DFT results

Co7W (space group No. 187) by r²SCAN -> elongation of the Wulff shape 1, flatness of the equilibrium crystal shape 1.01, proportion of the equilibrium particle surface occupied by the dominant facet type 36 %, average surface energy γ_avg of the Wulff particle 2.55 J/m^2, nanoparticle formation energy (size 5 nm) 0.384 eV per atom, sphericity (Wulff construction) 0.95